Calculated properties

SrAu4Sb2 in R-3m
functional: r²SCAN
density of states within about 0.2 eV of the Fermi level: 0.208 states/eV per atom

monoclinic InSc$_4$SeS$_2$ in P2/m
functional: GGA-PBEsol
volume: 19.3 Å³/atom

hexagonal PtMn$_5$ in P$\bar{6}$2m
functional: AM05+SOC
calculated band gap: 0.00 eV

trigonal Ga$_3$B$_3$As$_4$Sb$_2$ in P3m1, -1.2% equibiaxial strain in (0001)
functional: GAM
volume: 20.3 Å³/atom

tetragonal AlW$_2$Nb in I4$_1$/amd
functional: r²SCAN
density of states within about 0.4 eV of the Fermi level: 0.775 states/eV per atom
energy relative to the I4/mmm order: -9.409 meV/atom

trigonal BiMgKCl$_6$ in P312, at 3 GPa
functional: GGA-PBEsol
onset of strong absorption (10 per μm): 4.003 eV
reflectance at 589 nm: 12.84 %
refractive index at 589 nm: 2.117
extinction coefficient at 589 nm: 0.000
refractive index at 193 nm: 1.415
extinction coefficient at 193 nm: 0.728

tetragonal TaYGe in P4/nmm
functional: GAM
formation energy: -0.42 eV/atom

triclinic CuLiMgGeSTe$_3$ in P1
functional: HSE
formation energy: -0.63 eV/atom